At the GGA-PBEsol level, the band of the Si-O stretch of OH bonded to Si (mixed with the motion of the slab's own bonds; the lower in wavenumber of 2 such; 4 modes per cell) at the reacting site before the step O-H* + SiMe3(NMe2) → O-SiMe2(NMe2)* + CH4 on amorphous SiO2 with 4.1 OH per nm² (1.5 nm² cell) (remark: such values missed their lab check in r2SCAN+rVV10; one small patch, and a learned potential made the glass) shows an intensity-weighted band center in the harmonic approximation of 944 cm^-1.